Computed values

PW6B95-D3(BJ)//ωB97X-D3(BJ) gives the gas-phase reaction MoH2Cp2 + SiCl(OSiH3)3 → MoH2CpCl + Si(OSiH3)3(cyclo[CHCHCHCHCH]) (second reactant: a molecular model of a chloride; surface modeled: silica) (remark: not checked against measurements; the saddle lies below the separated products) an enthalpic barrier at 298 K from infinitely separated reactants along the singlet reaction path of 172.9 kJ mol⁻¹.
PW6B95-D3(BJ)//ωB97X-D3(BJ) gives BBr3 + N2H4 → BBr2NHNH2 + HBr (gas-phase protonolysis) (remark: the same calculation in ωB97M-V missed its lab check on activation energies) an enthalpic barrier at 298 K from infinitely separated reactants along the singlet reaction path of -15.7 kJ mol⁻¹.
ωB97M-V//PBE0-D3(BJ) gives the gas-phase reaction Cu(dmap) + H2O → Cu(OH) + Hdmap (dmap: 1-dimethylamino-2-propoxo) (remark: not checked against measurements; the saddle lies below the separated products; the reactants first form a complex; the barrier from the reactants' complex may be much higher) a single-step enthalpy of the transition state relative to separated reactants at 298 K of -71.0 kJ mol⁻¹, a Δ‡G (one step, 298 K, 1 bar, from separated reactants) of -22 kJ mol⁻¹, a Δ‡G (one step, 500 K, 1 bar, from separated reactants) of 12 kJ mol⁻¹ and a Δ‡G (one step, 700 K, 1 bar, from separated reactants) of 46 kJ mol⁻¹.
ωB97M(2)//PBE0-D3(BJ) predicts that the gas-phase reaction ZnEt2 + NH3 → ZnEt(NH2) + C2H6 (remark: not checked against measurements; the barrier from the reactants' complex may be much higher) has a single-step enthalpy of the transition state relative to separated reactants at 298 K of 110.2 kJ mol⁻¹.
r²SCAN-D4//ωB97X-D3(BJ) predicts that gas-phase ligand exchange between SiF4 and Al(C2H5)3 to form SiF3CH2CH3 and Al(C2H5)2F (remark: not checked against measurements) has an enthalpic barrier at 298 K from infinitely separated reactants along the singlet reaction path of 19.9 kJ mol⁻¹.
ωB97M-V predicts that the gas-phase reaction In(acac)3 + NH3 → In(NH2)(acac)2 + Hacac (acac: acetylacetonato) (remark: not checked against measurements; the saddle lies below the separated products; the barrier from the reactants' complex may be much higher) has a single-step enthalpy of the transition state relative to separated reactants at 298 K of 81.9 kJ mol⁻¹, a Δ‡G (one step, 298 K, 1 bar, from separated reactants) of 124 kJ mol⁻¹, a Δ‡G (one step, 500 K, 1 bar, from separated reactants) of 155 kJ mol⁻¹, a Δ‡G (one step, 700 K, 1 bar, from separated reactants) of 186 kJ mol⁻¹ and an entropic term ΔS‡ of the one-step barrier at 298 K and 1 bar, measured from separated reactants of -143 J/(mol K).
r²SCAN-D4//PBE0-D3(BJ) gives the gas-phase reaction BCl2(OEt) → BCl2(OH) + C2H4 (remark: not checked against measurements) a Δ‡H at 298 K (one step) of 230.6 kJ mol⁻¹.
r²SCAN-D4//ωB97X-D3(BJ) gives the gas-phase reaction MoCl5 + SiH(NH2)3 → MoHCl4 + SiCl(NH2)3 (second reactant: a molecular model of a hydride on nitride; surface modeled: silicon nitride) (remark: not checked against measurements) a H(TS) − H(separated reactants) at 298 K on the doublet (S = 1/2) surface of -10.0 kJ mol⁻¹.
PW6B95-D3(BJ)//ωB97X-D3(BJ) gives the gas-phase reaction Al(CH3)3 + cyclo[NHSiH2NHSiH2] → Al(NHSiH2NHSiH2CH3)(CH3)2 (second reactant: a molecular model of a silazane ring of two Si; surface modeled: silicon nitride) (remark: not checked against measurements; a structure keeps a stray imaginary mode) an enthalpic barrier at 298 K from infinitely separated reactants along the singlet reaction path of -36.3 kJ mol⁻¹.
r²SCAN-D4//ωB97X-D3(BJ) predicts that the gas-phase abstraction Pt(CH3)3Cp + H → Pt(CH2)(CH3)2Cp + H2 (remark: the same calculation in ωB97M-V missed its lab check on activation energies) has a H(TS) − H(separated reactants) at 298 K on the doublet (S = 1/2) surface of -2.2 kJ mol⁻¹.
CCSD(T)//PBE0-D3(BJ) gives the gas-phase reaction OsCp2 + H2O → OsCp(OH) + CpH (remark: not checked against measurements; the saddle lies below the separated products; the barrier from the reactants' complex may be much higher) a single-step enthalpy of the transition state relative to separated reactants at 298 K of 223.0 kJ mol⁻¹.
CCSD(T)//PBE0-D3(BJ) predicts that the gas-phase reaction SiCl3(NHiPr) → SiHCl3 + HN=CMe2 (remark: not checked against measurements) has a Δ‡H at 298 K (one step) of 289.5 kJ mol⁻¹.
CCSD(T)//PBE0-D3(BJ) gives the gas-phase reaction P(NMe2)3 → PH(NMe2)2 + MeN=CH2 (remark: not checked against measurements) a Δ‡H at 298 K (one step) of 265.8 kJ mol⁻¹.
PBE0-D3(BJ) gives the gas-phase reaction Cd(OtBu)2 → Cd(OH)(OtBu) + Me2C=CH2 (remark: not checked against measurements) a Δ‡H at 298 K (one step) of 236.5 kJ mol⁻¹ and a single-step entropy of activation, ΔS‡, at 298 K and 1 bar of 18 J/(mol K).
r²SCAN-D4//ωB97X-D3(BJ) predicts that the gas-phase reaction HfI4 + Si(OH)(NH2)3 → Hf(OSi(NH2)3)I3 + HI (second reactant: a molecular model of a silanol on nitride; surface modeled: silicon nitride) (remark: not checked against measurements; another of the model's groups binds in the highest saddle, which may lie too low) has an enthalpic barrier at 298 K from infinitely separated reactants along the singlet reaction path of -47.2 kJ mol⁻¹.
CCSD(T)//PBE0-D3(BJ) gives the gas-phase reaction Si(NMe2)3(NiPr2) → SiH(NMe2)3 + iPrN=CMe2 (remark: not checked against measurements) a Δ‡H at 298 K (one step) of 311.4 kJ mol⁻¹.